Calculated properties

Task: estimate the DD-PBE0 on HSE06 geometries result for a C interstitial defect in ZB GaAs (charge +1, spin 1/2, about C2v symmetry).
Answer: net spin on all the As atoms 0.19 electrons, net spin on all the C atoms 0.63 electrons and net spin on all the Ga atoms 0.18 electrons

Task: estimate the DD-PBE0 on HSE06 geometries result for As on Si's site next to Mg on Si's site in α-quartz SiO2 [P3221] (charge 0, spin 1/2, about C1 symmetry) (remark: HSE06, which gave the structure, may spread the hole too far).
Answer: net spin on all the As atoms 0.00 electrons, net spin on all the Mg atoms -0.01 electrons, net spin on all the O atoms 1.01 electrons and net spin on all the Si atoms 0.00 electrons